Calculated properties

Formula; Space group; System; Theory; Remark; Result
4H-SiC(0001), with one H on each top Si atom, after replacing 1.0 H per nm² by Br; -; reaction H(surface) + HBr(g) → Br(surface) + H2(g), 0.98 nm² cell; (RPA+rSE)@PBEsol//r2SCAN+rVV10; "r2SCAN+rVV10 missed its lab check on metals; on the hexagonally stacked one of this polytype's two terraces"; coverage-averaged reaction energy, 0 → this coverage -1.00 eV
[Co(SO4)(OH)(H2O)4] dissolved in water; -; "octahedral, singlet, ligand bound by 1 sulfuryl O; ligand, in any protonation state: sulfate"; ωB97M-V/SMD//B3LYP-D4 with no outer waters; -; "Co IAO atomic charge 1.47 e; SO4 ligand group charge from intrinsic atomic orbital analysis -1.51 e; intrinsic atomic orbital (IAO) charge of the hydroxo ligand -0.55 e; mean q_IAO per H₂O ligand 0.15 e; net atomic charge of the most positive H from IAO population analysis 0.447 e"
H3PO4-assisted hydrolysis of the Si-H bond of Si(OSiH3)(SiH3)2-H in aqueous solution (cluster model of silicon's native oxide); -; 3 further explicit waters, etchant at 1 mol/L, associative path; B3LYP-D4/C-PCM; this method missed its lab check; Gibbs free energy at 25 °C of the upper point relative to the lower point (points taken from the ωB97M-V barrier) 111.8 kJ/mol
ferroelectric orthorhombic HfO2; -; C-vacancy pair (C_O–V_O), charge +3, spin 1/2, on the O site with 3 Hf at a mean 2.10 Å and the O site with 4 Hf at a mean 2.18 Å, about C1 symmetry, nucleus: Hf with 5 O at 2.05 to 2.13 Å and 1 C at 2.20 Å, 2.2 Å from the atom with the most spin; DD-PBE0 on HSE06 geometries; "the electron may be partly the host's own; the isotropic part lacks core polarization"; "¹⁷⁷Hf isotropic hyperfine parameter a_iso 53.6 MHz; dipolar ¹⁷⁷Hf hyperfine coupling constant T (A∥ = a_iso + 2T) 7.02 MHz"
a-InGaZnO (In:Ga:Zn = 1:4:1); -; "O atom (bonded to 1 In and 2 Ga; 3.08 Å from the defect) at an O vacancy (charge 0; the missing O was bonded to 1 In and 3 Ga; nearest metals Ga at 1.5 Å, Ga at 2.0 Å, Ga at 2.4 Å, In at 2.5 Å and Ga at 3.2 Å)"; HSE06 on r2SCAN geometries; "such values missed their lab check; a learned potential made the glass"; C_Q(¹⁷O) 5.89 MHz
ZnO(0001) (wurtzite, hydroxylated, 5.6 bridging OH/nm²); -; "Sn atom (in C7H19N2Sn; bonded to 2 N and C, and to 2 O of the surface) of the adsorbed product of the step O-H* + Sn(iPr)(NMe2)3 → O-Sn(iPr)(NMe2)2* + HNMe2, coverage 0.92 per nm²"; r2SCAN ΔSCF on r2SCAN+rVV10 geometries; "its lab check passed, but had no case like this; the slab has an unscreened polarization field; the slab's own field lowers the top's lines by roughly 0.2 eV against the substrate's; its calibration, in a metal, may not carry over; the product may have lower forms"; Sn 3d5/2 BE (vs. E_vac of the adsorbate-free surface, one-point calibration to experiment) 489.46 eV
perovskite BaTiO3 with 1 K at Ba sites and 1 Nb at Ti sites among 8 formula units; -; one quasi-random cell, stress-free; LDA; not checked against measurements; relative energy ΔE referenced to 0.875 perovskite BaTiO3 and 0.125 perovskite KNbO3 22.0 meV per formula unit
the reaction CH3NH2* → CH2NH2* + H* on Si/Ti-terminated Ti5Si3(0001); -; -; RPBE//rev-vdW-DF2; "not checked against measurements; the program warned about an electronic state"; ΔEr (each adsorbed species calculated separately) -1.28 eV
cyclo-CCHCHCHCHCH adsorbed on the Al/Ru-terminated RuAl(110) surface; -; -; rev-vdW-DF2; this method missed its lab check; energy of formation from CH4(g) and H2(g) 5.53 eV
oxidation of the Ge–Si linkage in the SiGe model compound GeH(SiH3)2–SiH3 with AcOOH in H2O; -; 3 further explicit waters, etchant at 1 mol/L, one-step oxidation; ωB97M-V/SMD//B3LYP-D4; "this method missed its lab check; ωB97M-V's barriers for Ge and SiGe are far above those from measured etch rates"; "ΔZPVE term in ΔG‡ (25 °C) -0.8 kJ/mol; thermal enthalpy component of the free energy barrier at 25 °C -0.8 kJ/mol"
a-GaZnO (Ga:Zn = 1:2); -; "Ga atom (neighbours O at 1.83, 1.88 and 1.89 Å; H at 1.62 Å; nearest metal Zn at 2.82 Å; 1.62 Å from the defect) at an O vacancy holding one H (charge -1; as H on metal; the missing O was bonded to 1 Ga and 3 Zn; nearest metals Ga at 1.8 Å, Zn at 2.1 Å, Zn at 2.2 Å, Zn at 2.8 Å and Zn at 3.2 Å)"; r2SCAN ΔSCF; "not checked against measurements; a learned potential made the glass; metals trap two of the electrons, and in HSE06 such forms are almost never as stable as charge +1; without the cell's charged background, about 0.2 eV higher per unit of positive charge"; core-electron binding energy shift ΔCEBE of Ga 2p from the Ga mean in the defect-free film 0.20 eV
SiO2(101) (α-cristobalite, 4.9 single silanols/nm²); -; "band of the torsion of CH3 bonded to N (mixed with the skeletal bend at Hf bonded to three N and two O; rock of CH3 bonded to N; 2 modes per cell) at the reacting site after the step B-O-H* + Hf(NMe2)4 → B-O-Hf(NMe2)3* + HNMe2 (earlier: BCl3 binds at O-H and loses Cl as HCl, then H2O replaces the grafted group's Cl with OH, releasing HCl (twice)), 1.6 nm² cell"; r2SCAN+rVV10; "such values missed their lab check in r2SCAN+rVV10; the product may have lower forms; less sure, as it couples to atoms that were held"; "harmonic vibrational frequency of the band's lowest mode 329 cm^-1; harmonic wavenumber of the highest mode in the band 339 cm^-1"
cubic BN; F-43m; lattice N atom given an initial recoil energy, bonded to 4 B, 184-atom cell at 0 K, kicked along [1 0.08 0.09], 55° from pointing at a bonded neighbour, on a line that passes 0.5 Å from the N atom 3.6 Å ahead, one trajectory after a recoil of 29.7 eV; r2SCAN molecular dynamics; -; "t(E_pot,max) 25.8 fs; PKA displacement magnitude Δr at maximum E_pot 2.35 Å; B–B distance of closest approach in the simulation cell 2.22 Å; B–N distance of closest approach in the simulation cell 1.26 Å; N–N distance of closest approach in the simulation cell 1.15 Å"
HfF4(-111) surface; -; reaction Hf(acac)3* + F* + Hacac(g) → Hf(acac)4* + HF(g) at a top Hf atom (originally bonded to 6 F), 1.78 nm² cell; HSE06-D3(BJ)//r2SCAN+rVV10; "not checked against measurements; a state may be metastable; crowded by its periodic images"; reaction energy ΔE for taking up the ligand 0.53 eV
In-N bond oxidation in an aqueous medium with Br2 as the oxidizing agent (InN represented by an InCl2(H2O)-NH2 cluster); -; 3 further explicit waters, etchant at 1 mol/L, multistep oxidation; PBE0-D3(BJ)/SMD//B3LYP-D4; "this method missed its lab check; the change with temperature is unreliable; rough, as its top isn't a saddle; the metal has fewer neighbors than in many solids, so may react far more easily than its film; the metal may hold too few waters; ωB97M-V's barriers on metals are below measured ones"; log10 of the reaction rate per bond in 1/s from the Eyring equation at 80 °C with 1 M etchant 0.6
O vacancy with added 2 H near the interface of SiO2 on Si(001) (model 2); -; 0.8 Å into the Si from interface 1; TASK; "one site in one model; a metastable level in HSE06; the same calculation in HSE06 missed its lab check"; "ε(+2/+1) − E_VBM, Si 0.03 eV; ε(-1/-2) − E_VBM, Si 0.86 eV"
c-[C(CH3)CH(O)CHCCH]* + O* → c-[C(CH3)CCCHCH(O)]* + OH* on Ir(100); -; -; r2SCAN+rVV10//rev-vdW-DF2; not checked against measurements; ΔEr (each adsorbed species calculated separately) -0.17 eV
sapphire (Al2O3); -; C-Ga pair (C_Al–Ga_Al), charge +2, spin 1/2, about C1 symmetry, nucleus: Ga with 5 O at 1.81 to 2.12 Å, part of the defect, 4.26 Å from the atom with the most spin; r2SCAN on HSE06 geometries; "the isotropic part lacks core polarization; in a test radical the isotropic part was over 25% off the all-electron value"; "isotropic hyperfine parameter a(⁶⁹Ga) -4.98 MHz; ⁶⁹Ga anisotropic hyperfine parameter b (A∥ = a + 2b) 0.63 MHz"
an O vacancy near the interface of orthorhombic Hf0.5Zr0.5O2(100) on amorphous Al2O3; -; 3.3 Å into the orthorhombic Hf0.5Zr0.5O2 from interface 1, at a site bonded to 1 Hf + 2 Zr; HSE06; one site in one model; "net magnetic moment (spin only) in charge state +1 1 μB; closest Hf···Zr approach across the vacancy at charge state +1 3.68 Å; Hirshfeld spin population of the most spin-polarized atom, Zr, charge state +1 0.28 μB"
SiH2CH3 adsorbed on Ni-terminated δ-Ni2Si(100) (axes b < a < c) precovered with 5.7 CO per nm²; -; 1.05 nm² cell; RPBE//rev-vdW-DF2; "the same calculation in rev-vdW-DF2 missed its lab check on clean surfaces; the layer rearranges into a higher form than its reference, and a lower one may exist"; "formation energy E_f with respect to gaseous CH4, SiH4 and H2 0.03 eV; ΔE_ads relative to the clean surface (positive = weaker adsorption) 0.96 eV"
TaCl5 adsorbed on Si-terminated TaSi2(10-12) precovered with 13.8 H per nm²; -; 1.53 nm² cell; r2SCAN+rVV10//rev-vdW-DF2; the same calculation in rev-vdW-DF2 missed its lab check on clean surfaces; adsorption energy, with more negative values meaning stronger binding -1.01 eV
Si-doped InAlP2 (P-4m2, 6.25% of In sites substituted, 6.8×10²⁰ cm⁻³); -; ordered alloy, periodic array of neutral dopants, at the undoped r2SCAN lattice, no spin-orbit coupling; r2SCAN; "the same calculation in HSE06 missed its lab check; the sampled k-points may miss some valleys"; "EF relative to the VB edge 2.113 eV; optical effective mass of the conduction electrons 0.447 m0; intraband plasma frequency 1.45 eV"
AlN; P63mc; As on N's site at the threading mixed (a+c) dislocation, Burgers vector 1/3⟨11-23⟩, line along [0001], glide plane (1-100), lowest core structure found, one defect per 10.0 Å of line; dielectric-dependent r2SCAN hybrid on r2SCAN geometries; "the same calculation in r2SCAN missed its lab check in Si; the core shifts or is rebuilt, so it depends on the defects' spacing; may not be converged with the cell's size"; binding energy to the dislocation in charge state 0 (positive = attractive) 3.82 eV
c-In2O3; -; Mo-Zn pair (Mo_In–Zn_In), in its lowest form at each charge; r2SCAN; not checked against measurements; "lowest principal value of the force dipole tensor at defect charge q = +2, Fermi level at the top of the valence band (positive when it dilates the crystal) -6.9 eV; middle eigenvalue of the elastic dipole tensor, charge state +2, EF at the valence band maximum (positive for lattice expansion) -4.9 eV; P_max(q = +2, EF = E_VBM), largest eigenvalue of the elastic dipole tensor (positive = expansion) -2.1 eV"
a-InGaZnO (In:Ga:Zn = 1:2:1); -; "Zn atom (bonded to 4 O; 3.65 Å from the defect) at an O vacancy (charge +2; the missing O was bonded to 2 Ga and 1 Zn; nearest metals Zn at 2.1 Å, Ga at 2.3 Å, Ga at 2.9 Å, Ga at 3.0 Å and Zn at 3.7 Å)"; r2SCAN; "not checked against measurements; a learned potential made the glass; without the cell's charged background, about 0.2 eV higher per unit of positive charge; with the core hole its sign may differ"; "initial-state zinc 1s core-electron binding energy minus its mean value in the film without defects -0.38 eV; ΔEB(Zn 1s, initial state) with respect to the same site in the defect-free cell -0.20 eV"
beta-Ga2O3; C2/m; substitutional vanadium on the Ga site, octahedral Ga site, charge +2, no free-carrier scattering, 1e20 defects/cm³, averaged over directions; r2SCAN + T-matrix and Boltzmann transport; "this method missed its lab check on dopants that give free carriers; the change in the bonds probably reaches beyond the atoms calculated"; lattice thermal conductivity at 300 K with defect scattering from the mass difference only 18.6 W/(m K)
reaction Rh(EtCp)(cod)* → Rh(cyclo[CH2CH2CHCHCH2CHCHCH])(EtCp)* + H* on Rh(111) precovered with 10.2 H per nm²; -; 1.57 nm² cell, cod: 1,5-cyclooctadiene; RPBE//rev-vdW-DF2; any barrier to entering the layer is left out; apparent activation energy relative to the gas-phase reactant 1.31 eV
sphalerite ZnSe; -; Se interstitial (Se_i), in its lowest form at each charge; HSE06; not checked against measurements; "(+/0) CTL above the VBM 0.42 eV; rate of change with pressure of ET − EV for the (+1/0) level -23 meV/GPa; pressure coefficient of EC − ε(+1/0) 95 meV/GPa"
monoclinic ZrO2; -; N-Nb pair (N_O–Nb_Zr), charge 0, on the O site with 4 Zr at 2.15 to 2.27 Å, atom: N with 1 Nb at 1.95 Å and 3 Zr at 2.20 to 2.32 Å, part of the defect; HSE06 ΔSCF on r2SCAN geometries; such values missed their lab check; N 1s core-level binding energy shift relative to substitutional N on the O site in charge state -1 0.69 eV
rutile TiO2; -; (101) film clamped to the lattice of SnO2, space group P1; DD-PBE0 on r2SCAN+rVV10 geometries; not checked against measurements; calculated Eg 3.34 eV
bare Cu2O(111); -; "C atom (in C5HF6O2; bonded to O and 2 C; one of 2 alike) of reacted hexafluoroacetylacetone (enol) (split into C5HF6O2 (on Cu) and H (on O)), coverage 0.81 per nm²"; HSE06 ΔSCF on r2SCAN+rVV10 geometries; "its lab check passed, but had no case like this; another termination may be more stable; the surface is metastable, as it has a lower form; includes a rearrangement of the slab; other products may be lower; less sure, as electrons probably drifted into a level that the hole pulls down"; C 1s BE (vs. E_vac of the adsorbate-free surface, one-point calibration to experiment) 292.08 eV
amorphous Ta2O5; -; reaction Ta-O + H2S → Ta-SH + H-O of one molecule with one Ta-O bond, at one 2.01 Å bond picked for a low transition state, with the attacked Ta bonded to 5 O, and the leaving O to 3 Ta at angles of 100° and 141° to the bond, at the transition state; r2SCAN+rVV10; "a learned potential made the glass; the attacked bond doesn't fully break; the product is barely a minimum"; "attacked-Ta Bader charge 2.85 e; Bader charge q(O) of the leaving atom -1.30 e; net atomic charge of the molecule's S from Bader analysis -0.36 e; transferred-H Bader charge 0.50 e"